Simulation summary

At the r²SCAN level, an O atom (bonded to 4 In; 3.12 Å from the defect) at interstitial H (charge +1; as a hydroxyl; nearest metals In at 2.4 Å, In at 2.4 Å, In at 2.5 Å, In at 2.7 Å and In at 3.5 Å) in amorphous form of In2O3 (remark: such values missed their lab check; a learned potential made the glass; the structure isn't a minimum in HSE06; the sign means little, as η is near 1) shows a C_Q (e²qQ/h) of ¹⁷O of 1.44 MHz and a quadrupole asymmetry parameter η of 0.90.